DFT results

formula; system; functional; remark; effective correlation energy U (charge 0) [eV]
substitutional carbon on the silicon site in the vicinity of the polar-face 4H-SiC/SiO2 interface; 4H-SiC(000-1)/a-SiO2, C face, interface 2, 5.2 Å into a-SiO2, site coordinated by 4 O; TASK; "one site in one model; the same calculation in HSE06 missed its lab check"; 5.39
O vacancy close to the Si(001)/SiO2 interface; a-SiO2 side, 3.1 Å from interface 2, site with 2 Si nearest neighbors; HSE06; "one site in one model; the carrier is trapped on other atoms nearby; its rebonding leaves an atom further out short of a bond; the defect moves or rebonds away from this site; this method missed its lab check"; 4.06